EtSH adsorbed on α-cristobalite SiO2(101) with 4.9 Cl per nm², molecular adsorption, coverage 0.61 nm⁻² by r²SCAN+rVV10 → deformation energy of the surface 0.02 eV, adsorbate distortion energy 0.00 eV, interaction energy (E_int) of the distorted fragments, adsorbate and surface -0.31 eV, non-local van der Waals contribution to the adsorption energy -0.23 eV
Si3N4(0001) (β phase, NH2: 6.0 nm⁻², NH: 6.0 nm⁻²), N atom (in a molecule with no bond to the surface; bonded to 2 C and Ta; N-C 1.45 to 1.46 Å, N-Ta 1.98 Å) of intact adsorbed Ta(NMe2)5, surface coverage 0.67 nm⁻² by r²SCAN ΔSCF on r²SCAN+rVV10 geometries (remark: not checked against measurements) → core-level N 1s binding-energy shift (relative to N bonded to 2 C and Ta in gaseous Ta(NMe2)5, 1.45, 1.45 and 1.98 Å from its heavy neighbours) -0.96 eV, initial-state part of the N 1s shift (relative to N bonded to 2 C and Ta in gaseous Ta(NMe2)5, 1.45, 1.45 and 1.98 Å from its heavy neighbours) -0.16 eV, final-state (screening) part of the N 1s shift (relative to N bonded to 2 C and Ta in gaseous Ta(NMe2)5, 1.45, 1.45 and 1.98 Å from its heavy neighbours) -0.80 eV